{"compound": "nitrogen substituting for oxygen near the interface of amorphous HfO2 on amorphous InGa3Zn2O8", "system": "2.3 Å into the amorphous InGa3Zn2O8 from interface 1, at a site bonded to 2 Ga + 1 In", "method": "r²SCAN", "remark": "one site in one model; a metastable level in HSE06; the glass itself may hold the carrier; includes a wider rearrangement of the stack; not converged with the cell's size; the same calculation in HSE06 missed its lab check", "E(+3/+2) − EV, with EV of amorphous InGa3Zn2O8 [eV]": 1.41, "E(+2/+1) − EV, with EV of amorphous InGa3Zn2O8 [eV]": 1.15}